Computed values

HSE06 ΔSCF on r2SCAN+rVV10 geometries gives an Al atom (bonded to 3 N, and to O of the surface) of intact adsorbed Al(NMe2)3 on OH-terminated m-HfO2(-111) (terminal OH: 2.3 nm⁻², bridging OH: 2.3 nm⁻²) (θ = 0.76 nm⁻²) (remark: not checked against measurements) a core-level Al 2p3/2 binding-energy shift (relative to Al bonded to 3 N in gaseous Al(NMe2)3) of -0.39 eV.
PBEsol ΔSCF on r2SCAN+rVV10 geometries predicts that a C atom (in C5H7O2, which has no bond to the surface; bonded to 3 H and C; one of 2 alike) of reacted acetylacetone (enol) (split into C5H7O2 (with no bond to the surface) and H (on O)) on hydroxylated MgO(111) surface with 13.1 bridging OH groups per nm² (θ = 1.09 nm⁻²) (remark: not checked against measurements; other products may be lower) has a C 1s chemical shift relative to C bonded to 3 H and C in gas-phase Hacac, mean of 2 such atoms of -2.41 eV.
r2SCAN+rVV10 gives the reaction InCl3(g) → InCl2* + Cl* (dissociative adsorption; InCl2 goes to the Ge rest atom and Cl to the Ge adatom) at an adatom and the nearest rest atom (bare Ge and bare Ge) on clean Ge(111)-2×2 with adatoms (1.66 nm² cell) an In-Ge bond length of the newly formed bond in the product of 2.58 angstrom and a Cl-Ge bond length of the newly formed bond in the product of 2.19 angstrom.
r2SCAN meta-GGA predicts that the point defect H_C in 4H-silicon carbide (space group #186) (4H phase, k site of the C sublattice, net charge -1, with off-center relaxation of H) (remark: rough, as a distortion around the defect is nearly unstable) has a stretching constant k(H–Si) for the nearest Si among atoms neighboring H or its starting site of 9.0 eV/Å², a spring constant for stretching between hydrogen and the 2nd closest silicon atom adjacent to it or to its initial position of 2.5 eV/Å², a H–Si stretching force constant for the 3rd nearest Si among the neighbors of H and of its initial site of 1.1 eV/Å², a stretching constant k(H–C) for the nearest C among atoms neighboring H or its starting site of 2.2 eV/Å² and a stretching constant k(H–Si) for the 4th nearest Si among atoms neighboring H or its starting site of 0.8 eV/Å².
optB88-vdW//rev-vdW-DF2 predicts that the reaction Hf(N(CH3)2)(NH3)(Cp)* → Hf(N(CH3)2)(NH2)(Cp)* + H* on Hf/N-terminated HfN(100) (remark: the same calculation in rev-vdW-DF2 missed its lab check; the barrier may be too low, as DFT didn't follow the whole path) has an E_TS − E_IS, with the adsorbed reactant as initial state of 0.52 eV.
GGA-PBEsol predicts that the band of the bend of OH bonded to Si (mixed with the Si-O stretch of OH bonded to Si; motion of the slab's own bonds; one mode per cell) at the reacting site before the step O-H* + GaMe3 → O-GaMe2* + CH4 on α-cristobalite SiO2(101) with 4.9 single silanols per nm² (1.6 nm² cell) (remark: such values missed their lab check in r2SCAN+rVV10) has a harmonic vibrational frequency of 991 cm⁻¹.
LAK on r2SCAN geometries gives an In atom (bonded to 6 O; 3.46 Å from the defect) at interstitial H (charge -1; as H on metal; nearest metals Ga at 1.5 Å, Ga at 2.2 Å, Ga at 2.6 Å, Ga at 3.2 Å and Ga at 3.3 Å) in amorphous In-Ga-O with In:Ga = 1:5 (remark: such values missed their lab check, which had only other elements; a learned potential made the glass; usually not the lowest form at this charge) a ¹¹⁵In NMR quadrupolar coupling parameter C_Q of 239 MHz.
transition-state theory on rev-vdW-DF2//r2SCAN+rVV10 gives the ligand transfer O* + GeF4 → O-GeF3* + F*, which hands F to a top Mo atom (originally bonded to 6 O) on bare alpha-MoO3(010) (1.29 nm^2 surface supercell) (remark: not checked against measurements; the slab may be too thin) a log10 r (r in s⁻¹ per free site) from the gas phase at 1 Torr, 150 °C of -6.8, a log10 r (r in s⁻¹ per free site) from the gas phase at 1 Torr, 250 °C of -5.4, a log10 r (r in s⁻¹ per free site) from the gas phase at 1 Torr, 350 °C of -4.4, a log10 of the first-order rate constant in s⁻¹ for reaction of the adsorbed reactant at 150 °C of 2.3, a log10 of the first-order rate constant in s⁻¹ for reaction of the adsorbed reactant at 250 °C of 4.1 and a log10 of the first-order rate constant in s⁻¹ for reaction of the adsorbed reactant at 350 °C of 5.3.
DD-PBE0 gives H at an interstitial site in amorphous In-Al-Zn oxide (In:Al:Zn = 3:1:2 at. ratio) (N = 154 atoms, sample 2, E_F − E_CBM = 0, with respect to ½H2) (remark: a learned potential made the glass; not checked against measurements; includes a lasting rearrangement of the glass) a ΔE_f of OH adjacent to two trapped electrons at its lowest-energy site (q = -1) of -0.58 eV.
r2SCAN+rVV10//rev-vdW-DF2 predicts that cleavage of fluorine from surface-bound AlF3, with AlF2 and F both staying adsorbed, on Ni2Al3(10-11) terminated by aluminum (remark: the same calculation in rev-vdW-DF2 missed its lab check) has an E_TS − E_IS, with the adsorbed reactant as initial state of 0.85 eV and a transition-state energy referenced to the vapor-phase reactant of -1.98 eV.
r2SCAN meta-GGA predicts that a Ga atom (bonded to 4 O; 2.44 Å from the defect) at interstitial H (charge +1; as a hydroxyl; nearest metals Ga at 2.4 Å, Ga at 2.5 Å, Zn at 2.8 Å, In at 3.4 Å and Zn at 3.5 Å) in amorphous In-Ga-Zn oxide (In:Ga:Zn = 1:3:6) (remark: not checked against measurements; a learned potential made the glass; without the cell's charged background, about 0.2 eV higher per unit of positive charge; with the core hole its sign may differ) has a Ga 1s binding energy shift without final-state effects, relative to the Ga average in the defect-free film of 0.64 eV and an initial-state contribution to the Ga 1s binding energy shift, referenced to the same atom with no defect present of 0.56 eV.
rev-vdW-DF2 predicts that the reaction HCOOH* → HCO* + OH* on Rh(211) precovered with 1.7 hfac per nm² (1.78 nm² cell, hfac: hexafluoroacetylacetonate) (remark: this method missed its lab check on clean surfaces' barriers; the layer has a lower arrangement that the search missed; the search may have missed a lower arrangement of the layer; any barrier to entering the layer is left out) has a transition-state energy referenced to the vapor-phase reactant of -0.34 eV.
GGA-PBEsol gives a 5-atom Sn cluster on Pt(111) (lowest form found, unreacted with the surface) (remark: the same calculation in r2SCAN+rVV10 missed its lab check) an energy released per atom when isolated adatoms aggregate into the cluster (positive if exothermic) of -0.27 eV, an E_(N−1) + E_1 − E_N (adsorbed clusters and isolated adatom) of -0.42 eV and an E_3 + E_2 − E_N (adsorbed clusters, N the total number of atoms) of -0.60 eV.
HSE06 on r2SCAN geometries gives an O atom (bonded to 3 In and 1 Ga; 2.87 Å from the defect) at an O vacancy (charge +2; the missing O was bonded to 3 In and 1 Ga; nearest metals Ga at 2.3 Å, In at 2.6 Å, In at 2.6 Å, In at 2.6 Å and Zn at 2.7 Å) in amorphous multicomponent oxide with In, Ga and Zn cations in a mole ratio of 4:1:1 (remark: such values missed their lab check; a learned potential made the glass; the sign means little, as η is near 1) a NQCC C_Q for ¹⁷O of -1.63 MHz.
r2SCAN on HSE06 geometries gives the (Si_N–C_N) defect complex in beta-silicon nitride (space group #176) (charge -1, spin 1/2, on the N site with 3 Si at a mean 1.73 Å and the N site with 3 Si at a mean 1.73 Å, about C1 symmetry, nucleus: Si with 3 N at 1.73 to 1.76 Å and 1 Si at 2.11 Å, with the most spin) (remark: this charge is never the stable one) a Voronoi spin population of the atom of 0.199 electrons.
DD-RSH-CAM predicts that the point defect W_i in GaAlSb2 (space group #115) (alloy with ordered site occupancies) (remark: a lower state may be missing; spin-orbit coupling matters here, and is left out; less sure for a partly filled d or f shell; this method missed its lab check) has an ε(1+/0) − E_v of 0.52 eV and an E_c − ε(1+/0) of 0.64 eV.
HSE06 hybrid DFT gives near-interfacial H_i defect in an a-Y2O3/a-SiO2 stack (3.7 Å from interface 1 in a-Y2O3, bonded to 1 O for q = +1 and to 3 Y for q = -1) (remark: one site in one model; includes a wider rearrangement of the stack; its depth differs with its charge; this method missed its lab check) a trap energy E_T − E_V for the +1/-1 transition, with respect to the a-Y2O3 valence band of 3.00 eV, a trap level (+1/-1) below E_C of a-Y2O3 of 2.15 eV, a trap energy E_T − E_V for the +1/-1 transition, with respect to the a-SiO2 valence band of 4.56 eV and a trap level (+1/-1) below E_C of a-SiO2 of 2.91 eV.
harmonic transition-state theory on rev-vdW-DF2 gives the reaction CH2CH* → CH2C* + H* on Si/Ti-terminated Ti5Si3(0001) (remark: this method missed its lab check on barriers; the program warned about an electronic state; an adsorbed atom has sunk below the surface) a log₁₀(k_−1/s⁻¹), reverse step, per site with θ = 1 for each reacting adsorbate, T = 300 °C of -2.5.
optB88-vdW on rev-vdW-DF2 geometries predicts that an ordered monolayer of the carboxylic acid C12H24O3 (R-COOH → RCOO* + ½ H2, R = 11-hydroxyundecyl) on bare Co(0001) surface (remark: this kind of calculation missed its lab check) has a surface density that minimises the energy per adsorbed molecule (3.81, 4.76 and 5.44 compared) of 5.44 molecules/nm².
r2SCAN+rVV10 predicts that a short-circuited Pt(111)/wurtzite Al0.67Sc0.33N(0001)/Pt(111) capacitor (8 cation planes thick, ordered alloy with zigzag chains of the rarer cation, fcc Pt strained to fit the film, abrupt single-domain model, polarized from bottom to top, with one added H atom in the layer of cation plane 3 from the bottom, one per 55 Å², neutral cell, planes counted from the interface that the polarization points away from) (remark: not checked against measurements) has a layer-projected DOS at the Fermi energy, cation layer 7 of 0.0084 per eV per cation and a layer-projected DOS at the Fermi energy, cation layer 8 of 0.017 per eV per cation.
LAK on r2SCAN geometries predicts that V-doped Si (Fd-3m, 3.12 at.% substitutional V, 1.5×10²¹ cm⁻³) (periodically doped with neutral impurities, r2SCAN cell parameters from before doping, excluding SOC) (remark: not checked against measurements; its carriers are neither clearly free nor bound; the valence band edge is ill-defined) has a mean energy of the minority-spin V d level in the valence band (above the valence band edge) of -0.24 eV, a bottom of the minority-spin V d level in the valence band (above the valence band edge) of -0.64 eV, a top of the minority-spin V d level in the valence band (above the valence band edge) of 0.06 eV, a filling of the minority-spin V d level in the valence band of 67 % and a share on V of the minority-spin V d level in the valence band of 29 %.
PBEsol ΔSCF on r2SCAN geometries gives a Ti atom (bonded to 4 N at 2.02 to 2.10 Å and 1 O at 2.35 Å; 2.2 Å from the defect's centre; in the electrode's outer plane) at an N vacancy (in the electrode's outer plane) in a stack of m-HfO2(010) with TiN(001) top and bottom electrodes (remark: atoms' shifts narrowly missed their lab check; one small model of the interface; the stack has a lower, rebuilt form) a Fermi-level-referenced Ti 2p3/2 binding energy (calibrated with one measured line) of 455.19 eV, a ΔBE of Ti 2p (reference: mean line inside the electrode, defect absent) of -0.33 eV, a titanium 2p chemical shift excluding final-state screening, referred to the average photoemission line inside the electrode when the defect is not present of -0.29 eV and a final-state shift ΔE_final(Ti 2p) from the defect-free electrode-interior average of -0.04 eV.
r2SCAN+rVV10 predicts that the ligand transfer F* + AlCl(CH3)2 → Cl* + AlF(CH3)2, which hands Cl to a top Hf atom (originally bonded to 6 F) on non-crystalline HfOF2 (1.39 nm^2 surface supercell) (remark: one site of one small amorphous model) has a ΔZPE of activation from the adsorbed state of 0.01 eV, a ZPE correction to E_TS (referenced to separated reactants) of 0.06 eV, a zero-point energy contribution to the adsorption energy prior to reaction of 0.05 eV and a zero-point correction to ΔE_r, non-interacting reactants to non-interacting products of 0.00 eV.
dielectric-dependent range-separated hybrid r2SCAN predicts that one Cl adatom on unsupported puckered single-layer GeSe has a stable defect charge q (E_F = midgap) of -1 e, a most positive thermodynamically stable charge of 1 e and a lower limit of the stable charge-state range of -1 e.
RPBE at r2SCAN's lattice gives P on Si's site next to a vacancy of Hf in HfSiO4 (space group I41/amd) (charge -3, C2v symmetry) an average distance between the defect P atom and 2 neighboring O atoms of 1.506 angstrom.
HSE06 on r2SCAN geometries gives an In atom (bonded to 6 O; 3.61 Å from the defect) at an O vacancy holding one H (charge -1; as H on metal; the missing O was bonded to 1 In, 1 Ga and 1 Zn; nearest metals Zn at 1.5 Å, In at 2.1 Å, Ga at 2.5 Å, Zn at 3.3 Å and Zn at 3.4 Å) in amorphous In-Ga-Zn oxide (In:Ga:Zn = 5:1:3) (remark: such values missed their lab check, which had only other elements; a learned potential made the glass; it may ionize in a larger cell; metals trap two of the electrons, and in HSE06 such forms are almost never as stable as charge +1; the sign means little, as η is near 1) a ¹¹⁵In NMR quadrupolar coupling parameter C_Q of 127 MHz.
LAK on r2SCAN geometries gives a Ga atom (bonded to 4 O; to 5 O without the defect; 3.67 Å from the defect) at an O vacancy (charge +2; the missing O was bonded to 3 Ga and 1 Zn; nearest metals Zn at 2.3 Å, Ga at 2.4 Å, Ga at 2.5 Å, Ga at 2.6 Å and Ga at 3.2 Å) in amorphous Ga-Zn oxide (Ga:Zn = 5:1) (remark: such values missed their lab check; a learned potential made the glass; includes a lasting rearrangement of the glass) a ⁷¹Ga NMR quadrupolar coupling parameter C_Q of -16.2 MHz.
HSE06 hybrid DFT gives Ti on Al's site next to interstitial H in wurtzite AlN (space group P63mc) (charge -1, spin 1/2, about Cs symmetry, nucleus: Al with 4 N at 1.83 to 1.91 Å, 3.17 Å from the atom with the most spin, mean of 2 alike) (remark: the sign means little, as η is near 1) an aluminum-27 nuclear quadrupole coupling eQV_zz/h of 3.35 MHz and an electric field gradient asymmetry parameter of 0.91.
PBEsol on HSE06 geometries predicts that the (Mn_Ga–Ca_Ga) defect complex in wurtzite gallium nitride (charge +1, spin 1, about Cs symmetry, nucleus: Ga with 4 N at 1.93 to 2.07 Å, 3.17 Å from the atom with the most spin) has a ⁶⁹Ga quadrupolar coupling constant C_Q of 28.3 MHz and a Voronoi spin population of the atom of 0.009 electrons.
optB88-vdW//rev-vdW-DF2 gives the reaction MoCl5(g) + 9 SiH2I2(g) → MoSi2(s) + 9/2 SiI4(g) + 5/2 SiCl2(g) + 9 H2(g) (remark: this method missed its lab check, putting depositions too far uphill) a ΔE_el for the reaction of -1.01 eV, a reaction free energy at 200 °C with each gas at 1 bar of -3.96 eV, a reaction free energy at 300 °C with each gas at 1 bar of -4.50 eV and a reaction free energy at 400 °C with each gas at 1 bar of -5.05 eV.
optB88-vdW//rev-vdW-DF2 predicts that the reaction MoCp(CO)2(NO)* → MoCp(CO)(NO)* + CO* on Mo(111) (remark: the same calculation in rev-vdW-DF2 missed its lab check; an adsorbate's ring lies on the surface, and has nearly left its metal; it probably has a faster way to split) has an E_TS − E_IS, with the adsorbed reactant as initial state of 0.12 eV.
ωB97M-V/SMD//B3LYP-D4 gives the first intermediate in the aqueous cleavage of the Si-N bond of Si(NH2)(OH)2-NH2 (a cluster model of silicon nitride) by OH⁻ with N(CH3)4⁺ (3 further explicit waters, etchant at 1 mol/L, its parts already together, associative path; at this point: adduct) a Wiberg bond index (WBI) for the Si-N bond to the departing group of 0.71, a charge of the central Si in Knizia's intrinsic atomic orbital scheme of 1.79 e and an IAO-derived partial atomic charge on the N being displaced of -1.01 e.